clean Co(0001), ordered monolayer of the phosphonic acid C11H25O3P (R-PO(OH)2 → RPO3H* + ½ H2, R = undecyl), 3.81 molecules/nm², 1 per cell; rev-vdW-DF2 (remark: not checked against measurements; uncertain by about 0.2 μB); change in the ferromagnetic slab's spin moment on coating 0.0 μB per molecule